DFT results

We ran OFR2 on Cu2HgSiSe4 (space group I-42m) (-3% biaxial strain in the (001) plane) and found that its volume per atom is 21.7 Å3/atom.
When AuNi7 (space group Fm-3m, cubic) is calculated with PBEsol, the bulk modulus B0 is 220 GPa.
When Ge2Pb (space group Cm, monoclinic) is calculated with HSE06, the volume per atom is 28.6 Å3/atom.
We ran PBEsol on AlTiW (space group Fmm2, orthorhombic) (remark: without LO-TO splitting) and found that its highest optical phonon frequency at Γ is 349 cm^-1.
When ordered Ge0.75Si0.25 (space group P3m1, trigonal) (-2% (0001) biaxial strain) is calculated with evGW0@r²SCAN, the theoretical VBM–CBM gap is 0.73 eV.
We ran AM05 on PdSiTe (space group F-43m, cubic) (remark: without LO-TO splitting) and found that its highest optical phonon frequency at Γ is 172 cm^-1.
When ordered Mg0.2Zn0.8Se (space group I-4, tetragonal) is calculated with r2SCAN, the directionally averaged hole effective mass (harmonic mean) is 0.332 m_0.
We ran r2SCAN on Au2BaMg2 (space group I4/mmm, tetragonal) and found that its ab-plane electron-phonon resistivity at 300 K is 13.05 μΩ-cm, its phonon contribution to the c-axis resistivity at 300 K is 20.55 μΩ-cm, its electron-phonon coupling parameter is 0.284 and its electron mean free path (EMFP) at 300 K is 11.72 nm.
We ran r²SCAN+SOC on Sn2Te (space group P6_3/mmc, hexagonal) (using the Pt2Te cell parameters) and found that its theoretical VBM–CBM gap is 0.00 eV.
When SnGeC (space group F222) is calculated with LDA (remark: doubtful: the cell and its end members may not have kept one structure), the E_mix (ref. Ge2C and Sn2C, both I-4m2) is 79.72 meV atom⁻¹.
When O6PbSn2Sr (space group R3, rhombohedral) is calculated with r2SCAN, the directionally averaged hole effective mass (harmonic mean) is 1.628 m_0 and the maximum zone-centre phonon frequency ω_max of the modelled cell is 611.4 cm^-1.
We ran PET-OMAD-S (machine-learned potential) on CGeSn4 (space group Cm, monoclinic) and found that its bulk modulus B0 is 61 GPa.